Computed values

## C₁₁H₁₁N₃S₂ [#2]
r2SCAN+rVV10 results
mean atoms-in-molecules (AIM) charge on C: 0.20 e
mean atoms-in-molecules (AIM) charge on H: 0.14 e
mean atoms-in-molecules (AIM) charge on N: -1.32 e
mean atoms-in-molecules (AIM) charge on S: 0.11 e

## RbZn3(CO3)4 [R32]
DFT-r2SCAN results
plasma energy ħω_p: 1.17 eV
RMS Fermi velocity: 1.40 ×10⁵ m/s
ρλ: 51.7 ×10⁻¹⁶ Ω m²
minimum plasma energy ħω_p: 0.77 eV
max. plasma freq.: 1.33 eV
ρλ product along the best axis: 41.7 ×10⁻¹⁶ Ω m²

## CaAu₂SiTe₄ [#23]
r2SCAN+rVV10 results
me* along b: 0.33 m_0
electron effective mass along c: 0.39 m_0
electron effective mass along a: 0.42 m_0

## Ca₂Ga₂Al₅ [#123]
DFT-r2SCAN results
Ga 4s electron count per atom (filled states): 1.1
EF-referenced center of mass of the occupied Ga 4s partial DOS: -7.01 eV
Ga 4p electron count per atom (filled states): 2.6
EF-referenced center of mass of the occupied Ga 4p partial DOS: -3.15 eV
Al 3p electron count per atom (filled states): 2.2
EF-referenced center of mass of the occupied Al 3p partial DOS: -3.12 eV

## C₁₈H₁₀N₄O₄Zn [#2]
r2SCAN+rVV10 results
stiffness matrix element C45: -5.1 GPa
stiffness matrix element C46: -1.3 GPa
stiffness matrix element C56: 0.0 GPa

## LaSc3Ga4 [Pmma]
DFT-r2SCAN results
unscreened plasma energy of the conduction electrons: 3.13 eV
minimum unscreened ħω_p over polarizations: 2.96 eV
energy of the lowest plasmon mode: 13.70 eV
percentage of solar radiation absorbed by an opaque slab: 42 %
luminous transmittance T_lum for a 10 nm thin film: 18 %
width of the hyperbolic region: 0.00 eV

## FrMnF₃ [#221]
r2SCAN+U results
conduction-band effective mass: 0.40 m_0

## Ni3Mo2O8(SeO3) [P-1]
r2SCAN+U results
Vzz(Se): -35.7 ×10²¹ V/m²
Se-site field-gradient asymmetry parameter: 0.25

## Sr₂CoIr [#160]
r2SCAN+rVV10 results
Bader volume averaged over Sr sites: 34.6 Å³
Bader volume averaged over Co sites: 19.1 Å³
Bader volume averaged over Ir sites: 32.2 Å³

## ordered K₀.₅Li₀.₅FeBr₄ [#147]
DFT-HSE06 results
calculated band-gap energy: 3.0 eV

## Nb2Co2AlBi [I-42d]
r2SCAN + spin-orbit coupling results
VB spin splitting: 0.00 meV
spin splitting of the conduction band: 1 meV

## K2RuF5 [C2/m]
DFT-r2SCAN results
shortest Ru–F bond length: 1.98 Å
shortest K–F bond length: 2.61 Å

## BiSbP [P-1]
r2SCAN+rVV10 results
P–P nearest-neighbor distance: 2.20 Å
shortest Sb–P bond length: 2.59 Å
shortest Bi–P bond length: 2.74 Å

## AgAu₆Al [#123]
DFT-r2SCAN results
remark: metallic, and in good metals electrons carry most of the heat
ratio of bulk modulus to shear modulus: 8.56
longitudinal wave velocity: 3.24 km/s
transverse speed of sound: 1.03 km/s
average sound velocity: 1.17 km/s
θ_Debye: 136 K
minimum lattice contribution to the thermal conductivity: 0.44 W/(m K)

## PdCu₆Sn [#187]
DFT-r2SCAN results
shear modulus: 38.9 GPa
tensile modulus: 107 GPa
Poisson ratio: 0.38
density ρ: 9.59 g cm⁻³
bulk modulus under hydrostatic loading: 148 GPa
elastic anisotropy (universal index): 0.45

## In₂Ga₄Al [#65]
DFT-r2SCAN results
density ρ: 6.32 g cm⁻³

## Sn₃AsTeS [#11]
r2SCAN+rVV10 results
cell volume per atom: 31 A^3/atom

## Sr₃HfGe₂O₉ [#164]
DFT-r2SCAN results
ratio of bulk modulus to shear modulus: 1.53
longitudinal wave velocity: 7.11 km/s
transverse speed of sound: 4.20 km/s
average sound velocity: 4.65 km/s
θ_Debye: 606 K
minimum lattice contribution to the thermal conductivity: 1.7 W/(m K)

## C₁₁H₁₈F₃NO₃ [#11]
r2SCAN + spin-orbit coupling results
VB spin splitting: 0.00 meV
linear-in-k valence-band spin-splitting parameter: 0.00 eV Å
spin splitting of the conduction band: 0.00 meV
spin-splitting coefficient α for conduction electrons: 0.00 eV Å

## YIr₂Al₅ [#71]
DFT-r2SCAN results
imaginary part of the interband dielectric function at 3 eV: 9.8
imaginary part of the interband dielectric function at 5 eV: 8.4

## LiLaF₄ [#88]
DFT-r2SCAN results
shortest Li–F bond length: 1.89 Å
shortest La–F bond length: 2.40 Å

## SmTl3 [Pm-3m]
DFT-r2SCAN results
mean atoms-in-molecules (AIM) charge on Sm: 1.40 e
mean atoms-in-molecules (AIM) charge on Tl: -0.47 e

## Cs₃BaCd₂Cl₉ [#164]
r2SCAN+rVV10 results
density-of-states mass of conduction electrons: 0.42 m_0
conduction band effective density of states Nc at room temperature: 6.8e+18 cm^-3
gap to the next-higher conduction band: 2.03 eV
hole mass: 1.1 m_0
hole density-of-states effective mass: 6.1 m_0
300 K effective density of valence-band states NV: 3.7e+20 cm^-3

## Sr₂Pd₃PtGe₄ [#115]
DFT-r2SCAN results
shortest Pd–Ge bond length: 2.53 Å
shortest Pt–Ge bond length: 2.53 Å
shortest Sr–Pd bond length: 3.33 Å